DFT results

compound, symmetry, case, method, result
C2/m NbTe2(20-1) on Fd-3m Si(111), -, -, r²SCAN+rVV10, interface dipole 0.90 eV
LaPdAgAu, "R3m, No. 160", -, r2SCAN, magnitude of the Au quadrupole coupling constant 241 MHz; highest nuclear quadrupole resonance frequency of gold 121 MHz
double perovskite Ba2YBiO6, "Fm-3m, No. 225", mobile holes (h⁺), HSE06 with spin–orbit coupling, 900 K Seebeck coefficient when doped to 1e+18 carriers per cubic centimeter 872 uV/K; 900 K Seebeck coefficient when doped to 1e+19 carriers per cubic centimeter 673 uV/K; 900 K Seebeck coefficient when doped to 1e+20 carriers per cubic centimeter 475 uV/K; 900 K Seebeck coefficient when doped to 1e+21 carriers per cubic centimeter 278 uV/K
TlNdMo2O8, "P4/nnc, No. 126", absolute temperature 300 K, r2SCAN, specific-heat-weighted anharmonic phonon linewidth in percent of frequency 3.5
PdPtZn4, "C2/m, No. 12", -, r2SCAN, electric field gradient Vzz at Pt 11.1 ×10²¹ V/m²; Pt-site field-gradient asymmetry parameter 0.52
TaNiPdPt, "I-4m2, No. 119", -, r2SCAN, electric field gradient Vzz at Pt -1.27 ×10²¹ V/m²; Pt-site field-gradient asymmetry parameter 0.00
1T-TaSe2/1L SnO contact, -, -, r²SCAN+rVV10, E_vac(with sheet) − E_vac(without sheet) -0.307 eV
Sn5(BF4)F9, "P2_1/c, No. 14", "substitutional beryllium on the boron site, optimal growth conditions for forming the defect", r²SCAN+rVV10 with HSE06 band edges, formation energy with the Fermi level at midgap 0.26 eV